DFT results

Within DFT (PBEsol), orthorhombic Ga3As2N (Cmc2_1) is found to have an atomic volume of 18.1 Å3/atom.